First-principles data

1. Cs2MoF5 [P4/mmm]: HSE06 (remark: not the ground state) minimum optical phonon frequency ω_min at the Γ point (imaginary modes negative) 38.26 cm^-1
2. Ba2SrMg [F-43m]: r2SCAN direction-averaged ω_p 1.857 eV, orientation-averaged ρλ product 49.68 10⁻¹⁶ Ω m²